Crystal; Symmetry; System; Theory; Remark; Result; expt.
La₂CoFeO₆ (lanthanum cobalt iron oxide); R3̄, no. 148; -; r2SCAN+U; -; "μ_0M 0.50 T; energy advantage of parallel spin alignment over the best alternative arrangement 35 meV per magnetic atom"; -
PdAlTe2; P2/m; -; r2SCAN+rVV10; -; total magnetic moment per atom 0.00 μB per atom; -
PtMo15O47; P1; -; r²SCAN; -; V/N 13.7 Å³/atom; -
La₅NSe₄; I4/m, no. 87; (001) face; r²SCAN; -; specific surface energy 0.52 J m⁻²; -
Cs₂Nb₃F₉ (cesium niobium fluoride); C2/m, no. 12; -; r2SCAN+rVV10; -; formation energy -3.06 eV/atom; -
CsRu₂Sb₂ (cesium ruthenium antimonide); I4/mmm, no. 139; -; r²SCAN; -; formation energy -0.23 eV/atom; -
Y₃BiS₆ (yttrium bismuth sulfide); Ia3̄, no. 206; (111) face; r²SCAN; -; specific surface energy 0.49 J m⁻²; -
Na2MoO3; P-1; -; r2SCAN+U; -; formation energy -2.00 eV/atom; -
Cs₂Cu₂SnS₄ (cesium copper tin sulfide); Fddd, no. 70; -; r2SCAN+rVV10; -; "ρ_calc 3.90 g/cm³; energy above the lowest-energy combination of other phases 61 meV atom⁻¹; atomization energy per atom 3.64 eV/atom"; -
Sc₅HfN₅ (scandium hafnium nitride); C2/m, no. 12; (201) face; r2SCAN+rVV10; -; specific surface energy 2.00 J m⁻²; -
Sr4Ti2SnO10; Cmce; -; HSE; -; "calculated minimum direct band gap 3.53 eV; calculated fundamental gap including spin–orbit effects 3.53 eV; ρ_calc 5.48 g/cm³; energy above the lowest-energy combination of other phases 6 meV atom⁻¹"; -
ZnSe (zinc selenide); -; -; HSE; -; calculated minimum direct band gap 2.48 eV; band gap 2.82 eV (zincblende, direct)
Ba5Ta4O15; P-3m1; -; r²SCAN; -; "ρ_calc 7.94 g/cm³; energy above the lowest-energy combination of other phases -41 meV atom⁻¹; atomization energy per atom 6.84 eV/atom"; -
Mn₂Ni₂Sn₃ intermetallic; Pnma, no. 62; (101) face; r²SCAN; -; specific surface energy 1.11 J m⁻²; -
MgAl₂SiN₄; Pc, no. 7; neutral missing N atom, nitrogen-rich environment; r²SCAN; -; E_form 5.58 eV; -
TaVN (tantalum vanadium nitride); P4/nmm, no. 129; -; r²SCAN; -; "ρ_calc 11.81 g/cm³; energy above the lowest-energy combination of other phases 62 meV atom⁻¹; atomization energy per atom 6.81 eV/atom; density of states at the Fermi energy 0.42 per eV per atom"; -
BiHgO₂Cl; P2₁/m, no. 11; -; the RPA on parting layers (on PBEsol's orbitals, with r2SCAN+D4's spacing and relaxation); -; exfoliation energy in the random phase approximation 35.0 meV/Å^2; -
K₂Zn₃Se₄ (potassium zinc selenide); P4̄m2, no. 115; -; r2SCAN+rVV10; -; "shear elastic modulus 22 GPa; E 57 GPa"; -
Ag₃SbS₄; C2, no. 5; -; r2SCAN+rVV10; -; formation energy -0.16 eV/atom; -
Y₆N₅F; C2/m, no. 12; -; r²SCAN; -; total magnetic moment per atom 0.00 μB per atom; -
CaPd₂O₅ (calcium palladium oxide); P1̄, no. 2; -; r²SCAN; -; V/N 13.0 Å³/atom; -
ZnGa₂GeP₄; I4̄2m, no. 121; -; DD-RSH-CAM with spin-orbit coupling; -; calculated DD-RSH-CAM E_g(min. direct) − E_g(fundamental) 0.06 eV; -
Cu₁₅Sb₄BTe₂₀; I4̄, no. 82; -; r²SCAN; -; formation energy -0.07 eV/atom; -
BaFe₄B₄ (barium iron boride); P4₂/n, no. 86; -; GGA-PBEsol; -; "shear elastic modulus 115 GPa; E 284 GPa"; -
Lu₂HfN₃ (lutetium hafnium nitride); P3̄m1, no. 164; -; r²SCAN; -; "ρ_calc 12.56 g/cm³; energy above the lowest-energy combination of other phases 5 meV atom⁻¹; atomization energy per atom 6.95 eV/atom; density of states at the Fermi energy 0.16 per eV per atom"; -
LiVO3·H2O; P21/m; -; r2SCAN+rVV10; -; total magnetic moment per atom 0.00 μB per atom; -
CaBe₂P₂ (calcium beryllium phosphide); P3̄m1, no. 164; -; r²SCAN; -; calculated E_g 1.00 eV; -
Cu₃Hg₂Al₃Te₈ (copper mercury aluminum telluride); P4̄, no. 81; interstitial H; the study of a defect (r2SCAN, against HSE06's band edges); -; defect formation energy for a midgap Fermi level, minimized over the allowed atomic chemical potentials 1.70 eV; -
CuAlGe₂P₄; I4̄, no. 82; -; r²SCAN; -; V/N 19.4 Å³/atom; -
MgCdZnS₃ (magnesium cadmium zinc sulfide); Cc, no. 9; P dopant on a S site; r2SCAN+rVV10, against HSE06's band edges; -; "donor level below the CBM 2.69 eV; energy of the defect's acceptor level (E_VBM = 0) 1.26 eV; trap depth of the deepest defect level, relative to the nearest band edge 1.26 eV; acceptor-related photoluminescence band maximum ħω_max 1.59 eV; classical capture barrier 1.27 eV"; -
MoZn₄In₈Sn₃Sb₁₅Te; Pm, no. 6; (011) face; r2SCAN+rVV10; -; specific surface energy 0.60 J m⁻²; -
Hf₄C₃N; Pm3̄m, no. 221; (100) face; r²SCAN; on the HfC side of (100), with the saddle 0.08 eV below the gas; ΔE‡_diss from NH₃(g) (r²SCAN) 0.00 eV; -